DFT results

compound  space group  functional  mean on-site force constant Φii of Ca [N/m]  mean on-site force constant Φii of Ge [N/m]  mean on-site force constant Φii of N [N/m]
cubic Ca3GeN  No. 221  r2SCAN meta-GGA  84  39  117